DFT results

Hf1 O6 Pb1 Sr1 Ti1 [I-4, no. 82] by DFT-PBE → crystallographic density D$_x$ 7.775 g/cm^3, avg. NN distance r$_{NN}$ 2.130 angstrom, unit cell dimension a 5.690 angstrom, cell length c 8.142 angstrom, mean nearest-neighbour (NN) distance of strontium for a coordination number of 12 2.862 angstrom, mean nearest-neighbour (NN) distance of lead for a coordination number of 12 2.863 angstrom
rock-salt MgSe [Fm-3m], (110) surface, 9.7 Å film by DFT-PBEsol → electron affinity 4.03 eV